First-principles data

Compound & Symmetry & System & Functional & Formation energy E$_f$ [eV] \\
\hline
La2ScPdO6 & C2/m & neutral O vacancy (3-fold site), 30-atom cell, from the pure elements & PBEsol & 2.4 \\